Simulation summary

According to r2SCAN ΔSCF on r2SCAN+rVV10 geometries, a surface Hf atom (bonded to 4 O and 2 F, and to C of the adsorbate; 1.0 Å below the adsorbate-free surface's top heavy atom) beside intact adsorbed Ru(EtCp)2 on fluorinated m-HfO2(001) with 7.6 bridging F/nm² (coverage 0.95 × 10¹⁴ cm⁻²) (remark: its lab check passed, but had no case like this; one of several forms of this termination; the surface is metastable, as it has a lower form; less sure, as electrons probably drifted into a level that the hole pulls down; less sure for a transition metal in a compound) has a XPS chemical shift of Hf 4f7/2 from the substrate component of -0.01 eV and a screening component of the substrate-referenced hafnium 4f7/2 binding-energy shift of 0.02 eV.